Simulation summary

DFT (r2SCAN) run on PdTiO4 in Cmmm, at 600 K finished: heat-carrier mean free path (median) = 9.8 nm, median v_g (heat carriers) = 4.1 km s⁻¹, median heat-carrier lifetime = 2.2 ps
r²SCAN+U run on V3Mg2O8 in C2/m, #12, at 300 kelvin finished: heat-carrier mean free path (median) = 29 nm, median v_g (heat carriers) = 4.6 km s⁻¹, median heat-carrier lifetime = 5.7 ps
DFT (r2SCAN) run on BiPO4 (bismuth phosphate) in P2_1/m, #11, at 600 kelvin finished: heat-carrier mean free path (median) = 6.4 nm, median v_g (heat carriers) = 2.3 km s⁻¹, median heat-carrier lifetime = 2.9 ps
r²SCAN+U run on NiMgO2 in P4/mmm, #123, at 300 kelvin finished: heat-carrier mean free path (median) = 190 nm, median v_g (heat carriers) = 4.7 km s⁻¹, median heat-carrier lifetime = 41 ps